At the r²SCAN+U level, Rb2Sn2O3 in R-3m shows a formation energy of -1.63 eV/atom. At the PBE level, Na3YBr6 (sodium yttrium bromide) in No. 146 shows a formation energy of -1.72 eV/atom. According to r2SCAN, Li3BaCd in No. 42 has a formation energy of -0.13 eV/atom. At the r²SCAN0 level, MgHfF6 in P312 shows a calculated band gap of 11.45 eV. According to r²SCAN+rVV10, RbSc2F7 in No. 139 has a density of 3.90 g/cm³, an energy above competing phases of 100 meV/atom and a cohesive energy of 5.55 eV/atom. At the PBE level, KMnF4 (potassium tetrafluoromanganate(III)) in No. 14 shows a formation energy of -2.64 eV/atom. According to PBEsol against the same mixture, Ba2BC2N2(CN) in No. 8 (compare: mixture) has an energy in PBEsol above the mixture of its competing phases of 416 meV per atom. According to PBE, HfOS in P213 has a formation energy of -2.51 eV/atom.